Simulation summary

formula & space group & system & theory & result \\
\hline
TiSnS4 & P-3m1 & +2.4% (0001) biaxial strain, out-of-plane dimension fixed & PBE+D3(BJ) & frequency of the lowest Γ-point optical mode (negative values denote imaginary frequencies) 21.30 cm-1 \\
WSSe & - & sheet, -0.75% biaxial strain in its plane & GFN1-xTB (tight binding) & frequency of the lowest Γ-point optical mode (negative values denote imaginary frequencies) 214.2 cm-1 \\
SnGeSi2O8 & P2/m & (001) plane strained biaxially by +2.4% & HSE06@PBE & calculated E_g^dir 3.660 eV \\
Cu2In2S3Se & C2 & - & SevenNet-l3i5 (machine-learned potential) & formation energy -0.48 eV/atom \\